[r²SCAN] β-NbH: volume = 10 Å³ per atom
[GGA-PBE] Sn2(BO3)Cl (P321): volume = 19 Å³ per atom
[r²SCAN] Ga3OsGd (Pm-3m): volume = 18 Å³ per atom
[r²SCAN] AuAgS (P21): volume = 24 Å³ per atom